Computed values

formula; symmetry; theory; average distance from the Co site to its 10 nearest neighbors [angstrom]
CoPt2PdSi4; Pm; r²SCAN; 2.552